Computed values

Sn solute at the CSL-matched Cu(111)‖W(110) interface, one solute atom per 1.11 nm², with W strained -0.3% and -2.3% to fit a 10:8 surface-cell match at 5.3° rotation | DFT-r2SCAN (remark: not checked against measurements; an idealized interface, with no sites tried inside the W) | solute segregation energy to the lowest-energy site from a substitutional site in bulk Cu (negative if bound): -0.24 eV
Mg at the coincidence interface of Cu(111) with Ta-terminated rock-salt TaN(111), substituting on the most open Cu site, one solute atom per 0.72 nm², matched at 13:9 surface cells, rotated by 13.9°, TaN strained by -2.3% and -2.3% | DFT-r2SCAN (remark: not checked against measurements; an idealized interface, with no sites tried inside the TaN; the partner has distorted) | segregation energy relative to a substitutional site in bulk Cu (negative = favorable segregation): 0.07 eV
Re solute at the Σ3 (111)[1$\bar{1}$0] STGB in fcc Cu, substitutional for Cu in the GB plane, 0.66 nm² per solute | DFT-r2SCAN (remark: this method missed its lab check) | segregation energy relative to a substitutional site in bulk Cu (negative = favorable segregation): 0.06 eV
P at the Cu(111)/h-BN interface (coherent, 2 BN layers), substitution at the most open Cu site, coverage one solute per 0.66 nm², 1 and 1 surface cells matched, relative rotation 0°, BN strained 0.7% and 0.7% | r2SCAN+rVV10 (remark: not checked against measurements; an idealized interface, with no sites tried inside the BN) | segregation energy relative to a substitutional site in bulk Cu (negative = favorable segregation): -1.03 eV
Mo solute at the CSL-matched Cu(111)‖Ru(0001) interface, one solute atom per 0.72 nm², with Ru strained -2.7% and -2.7% to fit a 13:12 surface-cell match at 16.1° rotation | DFT-r2SCAN (remark: not checked against measurements; an idealized interface, with no sites tried inside the Ru) | solute segregation energy to the lowest-energy site from a substitutional site in bulk Cu (negative if bound): -1.28 eV
In solute at the CSL-matched Cu(111)‖Ti(0001) interface, substitution at the Cu site under greatest compression, one solute per 0.66 nm², 4:3 surface-cell ratio, relative rotation 30°, Ti under -0.6% and -0.6% strain | DFT-r2SCAN (remark: not checked against measurements; an idealized interface, with no sites tried inside the Ti) | segregation energy relative to a substitutional site in bulk Cu (negative = favorable segregation): -0.06 eV
Be at the coincidence interface of Cu(111) with β-Si3N4(0001), substituting on the most open Cu site, one solute atom per 0.50 nm², matched at 9:1 surface cells, rotated by 0°, Si3N4 strained by -0.3% and -0.3% | DFT-r2SCAN (remark: not checked against measurements; an idealized interface, with no sites tried inside the Si3N4) | segregation energy relative to a substitutional site in bulk Cu (negative = favorable segregation): 0.02 eV
fluorine at the coincidence-lattice interface of copper (111) with the titanium-terminated (111) face of TiN, 0.66 nm² of interface per solute atom, surface cell ratio 4:3, relative rotation 30°, residual TiN strain -2.4% / -2.4% | DFT-PBEsol (remark: not checked against measurements; an idealized interface, with no sites tried inside the TiN) | solute segregation energy to the lowest-energy site from a substitutional site in bulk Cu (negative if bound): -1.60 eV
Pd-doped Cu(111)/bilayer graphene coincidence interface, solute replacing Cu at its most compressed site, area per solute 0.66 nm², 12:13 surface unit-cell matching, misorientation 16.1°, graphene ε = -1.5% / -1.5% | r2SCAN+rVV10 (remark: not checked against measurements; an idealized interface, with no sites tried inside the graphene) | segregation energy relative to a substitutional site in bulk Cu (negative = favorable segregation): 0.04 eV
Ca at the coincidence interface of Cu(111) with bcc Ta(110), substituting for Cu 3.1 Å from the interface plane, one solute atom per 0.78 nm², matched at 14:10 surface cells, rotated by 10.2°, Ta strained by 3.1% and -2.7% | DFT-r2SCAN (remark: not checked against measurements; an idealized interface, with no sites tried inside the Ta) | segregation energy relative to a substitutional site in bulk Cu (negative = favorable segregation): -0.45 eV
Ti at the coincidence interface of Cu(111) with Mo(110), one solute atom per 1.11 nm², matched at 10:8 surface cells, rotated by 5.3°, Mo strained by 0.3% and -1.7% | DFT-r2SCAN (remark: not checked against measurements; an idealized interface, with no sites tried inside the Mo) | solute segregation energy to the lowest-energy site from a substitutional site in bulk Cu (negative if bound): -0.56 eV
Mg at the coincidence interface of Cu(111) with two sheets of 2H-MoS2, 1.04 nm² of interface per solute atom, surface cell ratio 19:12, relative rotation 6.6°, residual MoS$_{2}$ strain -0.2% / -0.2% | rev-vdW-DF2 (remark: not checked against measurements; an idealized interface, with no sites tried inside the MoS2) | solute segregation energy to the lowest-energy site from a substitutional site in bulk Cu (negative if bound): -0.26 eV